r2SCAN meta-GGA run on YNi4Zn2 (I4/mmm) finished: shear modulus of elasticity = 46 GPa, elastic modulus (E) = 124 GPa
r2SCAN meta-GGA run on Ba15Lu15ScIr4O45 (P1) finished: shear modulus of elasticity = 62 GPa, elastic modulus (E) = 161 GPa
r2SCAN meta-GGA run on Ti4Au6N3 (R-3m) finished: shear modulus of elasticity = 58 GPa, elastic modulus (E) = 158 GPa
r2SCAN meta-GGA run on Ta2Bi (P4/nmm) finished: shear modulus of elasticity = 27 GPa, elastic modulus (E) = 70 GPa
r2SCAN+rVV10 run on RuTeSe (P2_13) finished: shear modulus of elasticity = 93 GPa, elastic modulus (E) = 226 GPa
r2SCAN meta-GGA run on NaCoMnO4 (Pmmn) finished: shear modulus of elasticity = 52 GPa, elastic modulus (E) = 132 GPa
r2SCAN meta-GGA run on Ca13Al14 (C2/m) finished: shear modulus of elasticity = 29 GPa, elastic modulus (E) = 71 GPa
r2SCAN+rVV10 run on KInTe2 (I4/mcm) finished: shear modulus of elasticity = 14 GPa, elastic modulus (E) = 34.5 GPa